First-principles data

Within r2SCAN+rVV10, the reaction Si-C + HCl → Si-Cl + H-C of one molecule with one Si-C bond in hydrogenated amorphous silicon carbide (SiC:H) with 42% H (modelled as Si40C44H60) (at one 1.9 Å bond picked for a low transition state, with the attacked Si bonded to 4 C, and the leaving C to 4 Si at angles of 84°, 104° and 136° to the bond, before the molecule comes) (remark: the glass is a bond-switching model) is found to have an attacked-Si Bader charge of 2.78 e and an atoms-in-molecules (AIM) net charge of the leaving carbon of -2.71 e. Within r2SCAN+rVV10, the reaction Si-N + H2 → Si-H + H-N of one molecule with one Si-N bond in amorphous hydrogenated silicon carbonitride (a-SiCN:H) containing 21 at.% hydrogen (Si46N32C26H28 model) (at one 1.74 Å bond picked as typical, with the attacked Si bonded to 2 N and 2 C, and the leaving N to 3 Si at angles of 90° and 129° to the bond, at the transition state) (remark: the glass is a bond-switching model; other bonds change too; the highest of 2 saddles; the attacked bond doesn't fully break) is found to have an attacked-Si Bader charge of 2.95 e, an atoms-in-molecules (AIM) net charge of the leaving nitrogen of -2.20 e, a partial charge (Bader) on the attacking H of the molecule of -0.50 e and a net atomic charge of the transferred H from Bader analysis of 0.31 e. Within r2SCAN+rVV10, the reaction Si-O + HCl → Si-Cl + H-O of one molecule with one Si-O bond in non-crystalline Si4O5N2 (for a single Si–O bond of 1.61 Å chosen as representative, the attacked Si having 2 O and 2 N nearest neighbours and the leaving O having 2 Si subtending 167°, molecule adjacent prior to reaction) (remark: a learned potential made the glass) is found to have an attacked-Si Bader charge of 3.19 e, an atoms-in-molecules (AIM) net charge of the leaving oxygen of -1.66 e, an atoms-in-molecules (AIM) net charge of the molecule's chlorine of -0.34 e and a net atomic charge of the transferred H from Bader analysis of 0.34 e. Within r2SCAN+rVV10, the reaction Si-O + HCl → Si-Cl + H-O of one molecule with one Si-O bond in amorphous SiO2 of low density (at one 1.62 Å bond picked as typical, with the attacked Si bonded to 4 O, and the leaving O to 2 Si at an angle of 123° to the bond, in the product) (remark: the glass is a bond-switching model) is found to have an attacked-Si Bader charge of 3.19 e, an atoms-in-molecules (AIM) net charge of the leaving oxygen of -1.49 e, an atoms-in-molecules (AIM) net charge of the molecule's chlorine of -0.74 e and a net atomic charge of the transferred H from Bader analysis of 0.68 e. Within r2SCAN+rVV10, the reaction Si-C + H2S → Si-SH + H-C of one molecule with one Si-C bond in amorphous organosilica (SiCOH) with a quarter of its siloxane linkages replaced by Si-CH2-Si (represented by Si32C16O48H32) (at one 1.9 Å bond picked for a low product, with the attacked Si bonded to 1 O and 3 C, and the leaving C to 2 H and 2 Si at angles of 108°, 109° and 117° to the bond, in the product) (remark: the glass is a bond-switching model) is found to have an attacked-Si Bader charge of 2.89 e, an atoms-in-molecules (AIM) net charge of the leaving carbon of -0.78 e, an atoms-in-molecules (AIM) net charge of the molecule's sulfur of -0.69 e and a net atomic charge of the transferred H from Bader analysis of 0.01 e. The reaction Si-H + H2 → Si-H + H2 of one molecule with one Si-H bond in amorphous hydrogenated silicon-rich nitride (SiN:H) with 13 atomic percent hydrogen (simulation cell Si52N56H16) (at one 1.46 Å bond picked as typical, with the attacked Si bonded to 1 H, 2 N and 1 Si, and the leaving H to 1 Si, with the molecule beside it, before it reacts) was studied in r2SCAN+rVV10 (remark: the glass is a bond-switching model), where its attacked-Si Bader charge equals 2.34 e, its atoms-in-molecules (AIM) net charge of the leaving hydrogen equals -0.67 e, its partial charge (Bader) on the attacking H of the molecule equals -0.02 e and its net atomic charge of the transferred H from Bader analysis equals 0.00 e. Within r2SCAN+rVV10, the reaction Si-N + CH3OH → Si-OCH3 + H-N of one molecule with one Si-N bond in a-SiBCN (8 at.% H, Si28B24N54C8H10 supercell) (at one 1.77 Å bond picked for a low transition state, with the attacked Si bonded to 3 N and 1 C, and the leaving N to 1 H, 1 B and 1 Si at angles of 108° and 146° to the bond, in the product) (remark: the glass is a bond-switching model; other bonds change too) is found to have an attacked-Si Bader charge of 3.03 e, an atoms-in-molecules (AIM) net charge of the leaving nitrogen of -1.66 e, an atoms-in-molecules (AIM) net charge of the molecule's oxygen of -1.41 e and a net atomic charge of the transferred H from Bader analysis of 0.47 e. The reaction Si-O + CH3OH → Si-OCH3 + H-O of one molecule with one Si-O bond in amorphous La2Si2O7 (at one 1.64 Å bond picked as typical, with the attacked Si bonded to 4 O, and the leaving O to 1 Si and 2 La at angles of 95° and 118° to the bond, in the product) was studied in r2SCAN+rVV10 (remark: a learned potential made the glass; other bonds change too; the molecule splits at another bond first), where its attacked-Si Bader charge equals 3.21 e, its atoms-in-molecules (AIM) net charge of the leaving oxygen equals -1.44 e, its atoms-in-molecules (AIM) net charge of the molecule's oxygen equals -1.39 e and its net atomic charge of the transferred H from Bader analysis equals 0.64 e. The reaction Si-O + HCl → Si-Cl + H-O of one molecule with one Si-O bond in a-SiOCN (11 at.% H, Si40O40N18C10H14 supercell) (for a single Si–O bond of 1.62 Å chosen as representative, the attacked Si having 3 O and 1 N nearest neighbours and the leaving O having 2 Si subtending 120°, molecule adjacent prior to reaction) was studied in r2SCAN+rVV10 (remark: the glass is a bond-switching model), where its attacked-Si Bader charge equals 3.21 e, its atoms-in-molecules (AIM) net charge of the leaving oxygen equals -1.64 e, its atoms-in-molecules (AIM) net charge of the molecule's chlorine equals -0.39 e and its net atomic charge of the transferred H from Bader analysis equals 0.38 e. The reaction Si-O + H2S → Si-SH + H-O of one molecule with one Si-O bond in P2O5-SiO2 glass with an atomic ratio Si:P of 8:1 (model composition Si32P4O74) (at the TS for cleavage of one typical Si–O bond (length 1.62 Å, Si–O–Si angle 148°, Si center bound to 4 O, departing O to 2 Si)) was studied in r2SCAN+rVV10 (remark: the glass is a bond-switching model), where its attacked-Si Bader charge equals 3.18 e, its atoms-in-molecules (AIM) net charge of the leaving oxygen equals -1.52 e, its atoms-in-molecules (AIM) net charge of the molecule's sulfur equals -0.52 e and its net atomic charge of the transferred H from Bader analysis equals 0.51 e. The reaction Si-O + NH3 → Si-NH2 + H-O of one molecule with one Si-O bond in non-crystalline CaMgSi2O6 (at one 1.62 Å bond picked for a low transition state, with the attacked Si bonded to 4 O, and the leaving O to 1 Si, 2 Mg and 1 Ca at angles of 77°, 96° and 147° to the bond, with the molecule beside it, before it reacts) was studied in r2SCAN+rVV10 (remark: a learned potential made the glass; other bonds change too), where its attacked-Si Bader charge equals 3.19 e, its atoms-in-molecules (AIM) net charge of the leaving oxygen equals -1.62 e, its atoms-in-molecules (AIM) net charge of the molecule's nitrogen equals -1.38 e and its net atomic charge of the transferred H from Bader analysis equals 0.52 e. Within r2SCAN+rVV10, the reaction Si-CH3 + HBr → Si-Br + CH4 of one molecule with one Si-CH3 bond in OSG (SiCOH) with one methyl group per Si atom (modeled as Si22C22O33H66) (one representative bond, no molecule present yet, d(Si–C) = 1.84 Å, attacked Si bound to 3 O + 1 C, leaving C to 3 H + 1 Si, angles to the bond at C = 109°, 112°, 112°) (remark: the glass is a bond-switching model) is found to have an attacked-Si Bader charge of 3.15 e and an atoms-in-molecules (AIM) net charge of the leaving carbon of -0.77 e.